Calculated properties

We ran rSCAN on the Na5SrCaP3 (100) surface (space group I-4m2, tetragonal) (9.9 Å thin film) and found that its electron affinity is 2.23 eV.
When NbWTe4 (space group Pmn21, orthorhombic) is calculated with DFT-LDA (remark: doubtful: it includes the strain energy of another functional's geometry), the formation energy is -0.29 eV/atom.